[AM05] Ca2Zn3GaGe4 [P-4m2], neutral Zn vacancy (5-fold site), 30-atom cell, from the pure elements (remark: doubtful: it includes the strain energy of another functional's geometry): E_f = 0.4 eV
[r²SCAN+SOC] Ni2InBi [P-6m2], neutral Bi vacancy (site 1 of 2), 36-atom cell, from the pure elements: E_f = 1.8 eV
[DFT-r2SCAN] HgZnSe2 [P3m1, #156], neutral V_Se defect (site 6 of 8), 48-atom cell, from the pure elements: E_f = 2.1 eV
[SevenNet-l3i5 (machine-learned potential)] Ge6SSe4Te [P3m1, #156], neutral S_Se defect (site 2 of 4), 36-atom cell, from the pure elements: E_f = 0.0 eV
[MACE-MPA-0 (machine-learned potential)] Ga2SeS, neutral Se_Ga defect (next to 1 Ga, 1 S and 2 Se) in a sheet, 32-atom cell, from the pure elements: E_f = 2.7 eV
[DFT-PBEsol] InGaAl5P7 [R3m], neutral Al vacancy (site 2 of 5), 42-atom cell, from the pure elements: E_f = 3.2 eV
[DFT-r2SCAN] Lu2ScAlO6 [R3, #146], neutral V_Lu defect (site 1 of 2), 40-atom cell, from the pure elements: E_f = 14.3 eV
[DFT-PBEsol] Na3B20 [Cmmm, #65], neutral V_B defect (site 4 of 6), 46-atom cell, B-rich: E_f = 3.4 eV
[SevenNet-l3i5 (machine-learned potential)] Zn6S5Se [P1], neutral S interstitial, 36-atom cell, from the pure elements: E_f = 2.0 eV
[BEEF-vdW] NiCu7Zn4 [P-1], neutral Cu vacancy (next to 6 Cu and 6 Zn), 24-atom cell, from the pure elements (remark: doubtful: it includes the strain energy of another functional's geometry): E_f = 0.4 eV
[MACE-MPA-0 (machine-learned potential)] NbW2MoS8 [Imm2, #44], neutral V_S defect (site 3 of 4), 24-atom cell, from the pure elements (remark: doubtful: it includes the strain energy of another functional's geometry): E_f = 3.0 eV
[PET-OMat-S+D3(BJ) (machine-learned potential)] ScTaO4 [P2/m], neutral Ta-on-Sc antisite, 24-atom cell, from the pure elements: E_f = 3.8 eV